Task: estimate the PBEsol on HSE06 geometries result for Al on Hf's site next to F on O's site in HfO2 (Pca21) (charge -1, spin 1/2, on the O site with 3 Hf at a mean 2.10 Å, about C1 symmetry, nucleus: Hf with 7 O at 2.05 to 2.28 Å, 3.24 Å from the atom with the most spin) (remark: hardly checked against measurements for such a metal; this charge is never the stable one; the electron may be partly the host's own; the orbital term is left out, and may be large; the isotropic part lacks core polarization).
Answer: A$_{iso}$(¹⁷⁷Hf) 6.27 MHz and dipolar ¹⁷⁷Hf hyperfine coupling constant T (A∥ = a$_{iso}$ + 2T) 7.83 MHz

Task: estimate the DD-PBE0 on HSE06 geometries result for Mn on Hf's site in HfSiO4 (I41/amd) (charge -1, spin 2, about C2v symmetry, nucleus: Hf with 8 O at 2.01 to 2.28 Å, 3.64 Å from the atom with the most spin, mean of 2 alike) (remark: hardly checked against measurements for such a metal; the isotropic part lacks core polarization).
Answer: A$_{iso}$(¹⁷⁷Hf) 0.61 MHz and dipolar ¹⁷⁷Hf hyperfine coupling constant T (A∥ = a$_{iso}$ + 2T) 0.12 MHz

Task: estimate the r2SCAN on HSE06 geometries result for the $\mathrm{Mg_{Al}}$–$\mathrm{Hf_{Al}}$ center in wurtzite AlN (No. 186) (charge -1, spin 1/2, about Cs symmetry, nucleus: Hf with 5 N at 2.04 to 2.92 Å, part of the defect and with the most spin) (remark: hardly checked against measurements for such a metal; the orbital term is left out, and may be large; the isotropic part lacks core polarization).
Answer: A$_{iso}$(¹⁷⁷Hf) 94.8 MHz and dipolar ¹⁷⁷Hf hyperfine coupling constant T (A∥ = a$_{iso}$ + 2T) 24.0 MHz

Task: estimate the HSE result for the point defect $\mathrm{W_{Hf}}$ in HfZrO$_{4}$ (No. 7) (polar orthorhombic phase, Hf and Zr in alternate (001) planes, charge 0, spin 1, about C1 symmetry, nucleus: Hf with 7 O at 2.05 to 2.25 Å, 3.53 Å from the atom with the most spin) (remark: hardly checked against measurements for such a metal; the isotropic part lacks core polarization).
Answer: A$_{iso}$(¹⁷⁷Hf) 5.41 MHz and dipolar ¹⁷⁷Hf hyperfine coupling constant T (A∥ = a$_{iso}$ + 2T) 0.34 MHz